orthorhombic SrCa₄Bi₂O₂ in Pmm2 | TPSSh | computed band gap: 1.11 eV
tetragonal Ca₇Bi₃O₂ in I4/mmm | DFT (r2SCAN) | bulk modulus B: 44 GPa
cubic ZrAg₃S₄ in P4̄3m | DFT (LDA) | heat of formation: -0.55 eV atom⁻¹
monoclinic BeCuGaTe₃ in Cc | TPSS | harmonic average of the effective mass of holes over crystal directions: 0.246 m₀
tetragonal Cs₂KCrBrCl₅ in I4mm | DFT (r2SCAN) | density: 3.270 g/cm3 | average nearest-neighbor distance: 2.719 angstrom | a-axis length: 7.549 angstrom | lattice parameter c: 10.94 angstrom | ⟨d⟩ from the Cr site to its 6 NNs: 2.384 angstrom
Ba4SnCl10 in I4/m | PET-MAD-S 1.6 (machine-learned potential) | bulk modulus B: 34 GPa
tetragonal Re₃Pt₁₂Cu in P4/mmm, [001]–[100] shear strain: +4.5% | PBEsol+SOC | DOS within ~0.4 eV of E_F: 1.093 states/eV per atom
monoclinic ordered KFeAl₀.₅Ga₀.₅H₆ in C2, -1.5% (001) biaxial strain | DFT (r2SCAN) | strain energy per atom: 1.657 meV/atom | average in-plane stress (σ_xx + σ_yy)/2 (tensile > 0): -1.536 GPa
orthorhombic Cu₃VSe₂Te₂ in Cmm2, P1 configuration | hybrid DFT (HSE06) | a-axis length: 8.227 angstrom | b lattice parameter: 8.227 angstrom | lattice parameter c: 5.822 angstrom | density: 5.523 g/cm3 | average nearest-neighbor distance: 2.409 angstrom
tetragonal RuRhNi₃Al₅ in P4mm | PET-OMat-S (machine-learned potential) | C44: 109.2 GPa | VRH Poisson's ratio: 0.282 | longitudinal sound velocity v_l (polycrystalline): 6.511 km/s | transverse acoustic velocity v_T in polycrystalline form: 3.588 km/s | Debye temperature (elastic): 510.6 K
PbCdSn2SeS3 in Cm | DFT (r2SCAN) | electron effective mass: 0.23 m₀
VPtSe3Te in Cm, +3% biaxial strain in the (100) plane | MS-PBEl (remark: doubtful: the average over energy may be far from the value at the Fermi level itself, and can even change the other way) | DOS within ~0.2 eV of E_F: 0.349 states/eV per atom | spin polarisation of the electronic states near the Fermi level: 50.47 %
monoclinic Ag₂CuIn₄ in C2/m, P = 3 GPa | DFT (r2SCAN) | a-axis length: 12.35 angstrom | b lattice parameter: 4.298 angstrom | lattice parameter c: 5.693 angstrom | density: 8.617 g/cm3 | average nearest-neighbor distance: 2.654 angstrom | shortest Cu–neighbor distance in the first coordination shell: 2.619 angstrom
triclinic Ca₂CrP₃ in P1̄ | DFT (r2SCAN) | lowest q = 0 optical phonon frequency ν_opt (minus sign if imaginary): 102.1 cm⁻¹
tetragonal ordered Sc₀.₅Ga₀.₂₅Al₀.₂₅N in I4̄, +3% [110] uniaxial strain, lateral dimensions fixed | DFT (r2SCAN) | lowest q = 0 optical phonon frequency ν_opt (minus sign if imaginary): 226.7 cm⁻¹ | orientationally averaged electronic relative permittivity ε_r,∞: 5.738 | directionally averaged long-wavelength refractive index: 2.395
trigonal boron monosulfide in P3̄m1 | rev-vdW-DF2 | C33: 35.75 GPa | C44: 6.45 GPa | VRH Poisson's ratio: 0.217
In2SnC in P63/mmc | r2SCAN+SOC | heat of formation: 0.60 eV atom⁻¹
hexagonal CdAuSb in P6₃mc, constrained to the MgAuSb lattice | MACE-MPA-0 (machine-learned potential) | G_VRH: 8.10 GPa | VRH-averaged elastic modulus E: 23.44 GPa | C11: 89.66 GPa | C12: 83.74 GPa | C13: 59.62 GPa | C33: 83.21 GPa
monoclinic La₄GeAsSe₂ in P2/m | DFT (r2SCAN) | volume per atom: 29.6 Å³ per atom
cubic Zn₉Se₈ in Fm3̄m | SevenNet-l3i5 (machine-learned potential) | G_VRH: 9.30 GPa | VRH-averaged elastic modulus E: 24.63 GPa | C11: 31.60 GPa | C12: 19.22 GPa | C44: 12.22 GPa | VRH Poisson's ratio: 0.324
orthorhombic WCrNi in Imma, -2% (010) biaxial strain | DFT (r2SCAN) | a-axis length: 4.476 angstrom | b lattice parameter: 4.869 angstrom | lattice parameter c: 6.690 angstrom | density: 13.42 g/cm3 | average nearest-neighbor distance: 2.426 angstrom | shortest Cr–neighbor distance in the first coordination shell: 2.238 angstrom
orthorhombic Pd₃Au₂Al in Cmmm, -2% (001) biaxial strain | PET-OMat-S (machine-learned potential) | volume per atom: 15.8 Å³ per atom
cubic VCo₂Pb in Fm3̄m | DFT (r2SCAN) (remark: without LO-TO splitting) | maximum zone-center phonon frequency (no LO-TO splitting): 201 cm⁻¹
1T-NbS2 in P-3m1, at 1.5 GPa | rVV10 | DOS within ~0.2 eV of E_F: 0.629 states/eV per atom | Fermi velocity averaged over the Fermi surface: 4.272 10⁵ m/s